Q: What does B3LYP-D4/C-PCM give for the third transition state for neutral hydrolysis of the Si-O bond of SiF₃-OSiH₃, a cluster model of SiO₂, in pure water (1 further explicit water, in pure water, associative path; at this point: Si-O breaks)?
A: The Si-O distance (bond to the leaving group) is 2.459 Å and the magnitude of the imaginary frequency is 59 cm-1.

Task: estimate the r²SCAN result for an O atom (bonded to 3 In and 1 Ga at 1.93 to 2.26 Å) in amorphous In-Ga mixed oxide with a molar In-to-Ga ratio of 2:1 (melt-quench model no. 3, without defects) (remark: such values missed their lab check; a learned potential made the glass).
Answer: quadrupole coupling C_Q of ¹⁷O 2.88 MHz and field-gradient asymmetry η 0.63